DFT results

r2SCAN+rVV10 with HSE06 band edges gives a Ba dopant on a K site (Ba_K) in Rb2K2OI2 [I4/mmm] (in the growth that favours it most) (remark: further charges may be stable) a defect formation energy at the valence band maximum (q = +1) of -0.85 eV and a defect formation energy at the valence band maximum (q = 0) of 1.45 eV.

r2SCAN with HSE06 band edges gives Ba on the Mg site (Ba_Mg) in Ba2MgC6O6N6 [R-3] (in equilibrium with the phases into which the crystal would decompose) a defect formation energy at the valence band maximum (q = +1) of 0.05 eV and a defect formation energy at the valence band maximum (q = 0) of 0.78 eV.

r2SCAN with HSE06 band edges gives a Gd dopant on an Y site (Gd_Y) in Y3InO6 [R-3] (in the growth that favours it most) (remark: further charges may be stable) a defect formation energy at the valence band maximum (q = 0) of 0.07 eV.

r2SCAN+rVV10 with HSE06 band edges predicts that a native In interstitial (In_i) in luzonite-type In3GaAs4 [P-43m] (in the growth that favours it most) (remark: further charges may be stable) has a defect formation energy at the valence band maximum (q = +3) of 1.28 eV, a defect formation energy at the valence band maximum (q = +2) of 1.30 eV, a defect formation energy at the valence band maximum (q = +1) of 1.54 eV and a defect formation energy at the valence band maximum (q = 0) of 2.12 eV.

r2SCAN with HSE06 band edges gives C on N's site in Hf3O3N2 [Cm] (site 2a at 0.56 0 0.36, in the growth that favours it most) (remark: further charges may be stable) a defect formation energy at the valence band maximum (q = +2) of 0.36 eV.

r2SCAN with HSE06 band edges gives a W dopant on a Nb site (W_Nb) in Nb2MoO8 [P1] (site 1a at 0 0 0, in the growth that favours it most) (remark: further charges may be stable) a defect formation energy at the valence band maximum (q = +1) of -2.26 eV.

r2SCAN with HSE06 band edges predicts that a Nb monovacancy (V_Nb) in Ba3ZnNb2O9 [P-3m1] (in the growth that favours it most) has a defect formation energy at the valence band maximum (q = -5) of 14.67 eV.

r2SCAN+rVV10 with HSE06 band edges gives Mn on La's site in La4N2Se3 [C2/c] (site 8f at 0.16 0.42 0.57, in the growth that favours it most) (remark: further charges may be stable) a defect formation energy at the valence band maximum (q = +4) of 0.53 eV, a defect formation energy at the valence band maximum (q = +3) of 0.22 eV and a defect formation energy at the valence band maximum (q = 0) of 1.99 eV.

r2SCAN with HSE06 band edges predicts that Sb on the W site (Sb_W) in WSb2O6 [P-1] (site 2i at 0.27 0.77 -0.0, in the growth that favours it most) (remark: further charges may be stable) has a defect formation energy at the valence band maximum (q = 0) of 1.73 eV and a defect formation energy at the valence band maximum (q = -1) of 2.26 eV.

r2SCAN with HSE06 band edges gives a N dopant on an O site (N_O) in Ba2Y2O5 [C2/m] (site 4i at 0.34 0 0.62, in the growth that favours it most) a defect formation energy at the valence band maximum (q = +2) of -0.40 eV.

r2SCAN+rVV10 with HSE06 band edges gives a native Bi interstitial (Bi_i) in alpha-NaFeO2-type KBiS2 (in the growth that favours it most) (remark: further charges may be stable) a defect formation energy at the valence band maximum (q = +5) of -0.72 eV, a defect formation energy at the valence band maximum (q = +4) of -0.77 eV, a defect formation energy at the valence band maximum (q = +3) of -1.11 eV and a defect formation energy at the valence band maximum (q = +1) of 1.02 eV.

r2SCAN with HSE06 band edges predicts that Li on Ca's site in Ca2LaNbO6 [Pc] (site 2a at 0.23 0.25 0.75, in the growth that favours it most) has a defect formation energy at the valence band maximum (q = +1) of 0.64 eV.

r2SCAN with HSE06 band edges gives a Cl dopant on an O site (Cl_O) in tetragonal perovskite BaTiO3 (site 1b at 0.5 0.5 0.04, in the growth that favours it most) (remark: further charges may be stable; By its imaginary polar vibration the perfect crystal would distort at 0 K, and these numbers are for the undistorted form) a defect formation energy at the valence band maximum (q = +1) of -1.01 eV.

r2SCAN+rVV10 with HSE06 band edges gives Mn on Mg's site in MgCd4S5 [R3m] (in the growth that favours it most) a defect formation energy at the valence band maximum (q = 0) of 0.01 eV.

r2SCAN with HSE06 band edges predicts that a native Ca interstitial (Ca_i) in Ca2SnO4 [Pbam] (in the growth that favours it most) (remark: further charges may be stable) has a defect formation energy at the valence band maximum (q = +1) of 1.66 eV.

r2SCAN with HSE06 band edges gives Mg on Ho's site in HoTaO4 [C2/c] (in the growth that favours it most) a defect formation energy at the valence band maximum (q = 0) of 2.57 eV.